Crystal & Case & Functional & Remark & Result \\
\hline
an O vacancy with added N near the interface of amorphous Al2O3 on amorphous InGaZnO4 & 1.6 Å into the amorphous InGaZnO4 from interface 2 & HISS & one site in one model; one charge is only metastable; the glass itself may hold the carrier; includes a wider rearrangement of the stack; an unsure charge correction; the same calculation in HSE06 missed its lab check & trap energy E$_{T}$ − E$_{V}$ for the +3/+2 transition, with respect to the a-InGaZnO$_{4}$ valence band 3.85 eV \\
interstitial Zn near the a-SiO$_{2}$/a-InGaZnO$_{4}$ interface in structure model 2 & 0.7 Å into the amorphous SiO2 from interface 1, bonded to 4 O at charge +2, bonded to 4 O at charge 0 & r²SCAN & one site in one model; a metastable level in HSE06; includes a wider rearrangement of the stack; the same calculation in HSE06 missed its lab check & trap energy E$_{T}$ − E$_{V}$ for the +1/0 transition, with respect to the a-InGaZnO$_{4}$ valence band 1.19 eV \\
Sn_Ga + F near the interface of amorphous HfO$_{2}$ on amorphous InGaZnO$_{4}$ & 1.1 Å into the amorphous InGaZnO4 from interface 1 & HSE & one site in one model; the glass itself may hold the carrier; the passivant doesn't stay bonded at the defect; includes a wider rearrangement of the stack; involves a charge at which the stack's own anions bond to each other; this method missed its lab check & trap energy E$_{T}$ − E$_{V}$ for the +2/0 transition, with respect to the a-InGaZnO$_{4}$ valence band 1.65 eV \\